Simulation summary

r²SCAN gives Tl2Si4O9 (P-3) a cell volume per atom of 16.8 Å3/atom.